DFT results

We ran optB88-vdW on B4P2AsSb(010) (Cm) (d_slab = 8.4 Å) and found that its electron affinity is 4.9 eV.
When Fr2TlAlF6(110) (Fm-3m) (d_slab = 6.4 Å) is calculated with HSE06, the electron affinity is 1.4 eV.
When a (100) film of CuBiO3 (thickness t ≈ 10 Å (ordered-cell indices), As substitution at the outermost Bi sites) is calculated with HSE06, the electron affinity is 6.6 eV.
When cubic ZnO2(110) (d_slab = 8.6 Å) is calculated with r2SCAN, the electron affinity is 3.8 eV.
We ran r2SCAN on ScCuSe2(100) (C2/m) (d_slab = 12.5 Å) and found that its electron affinity is 4.2 eV.
When Tl3AsSe3(11-20) (R3m) (d_slab = 9.8 Å) is calculated with HSE06@PBE, the electron affinity is 3.3 eV.
When InAl2Sb3(100) (C2) (d_slab = 6.7 Å) is calculated with r2SCAN, the electron affinity is 4.6 eV.
When Li2ZnSi(0001) (P6_3/mmc) (d_slab = 4.1 Å) is calculated with r2SCAN, the electron affinity is 1.7 eV.
When HgZn2S3(11-20) (P3m1) (d_slab = 9.7 Å) is calculated with TM, the electron affinity is 4.2 eV.
When a sheet of HfZrTi2S8 is calculated with PBEsol, the electron affinity is 5.7 eV.
When Cs2MoOF5(100) (I4mm) (d_slab = 9.7 Å) is calculated with HSE06, the electron affinity is 2.8 eV.
When a sheet of Al6TeSe5 is calculated with r2SCAN, the electron affinity is 3.1 eV.